SnPb5O8 [P-1] / r2SCAN meta-GGA (remark: doubtful) / hole effective mass m_h* harmonically averaged over directions 1.843 m_0
LiScSe2 [P-3m1] / TASK / hole effective mass m_h* harmonically averaged over directions 0.422 m_0